Computed values

## MnCoO4 (C2/m), sheet, 3 layers
HISS results
remark: doubtful: this k-mesh is coarse for a metal
electron affinity (EA): 6.8 eV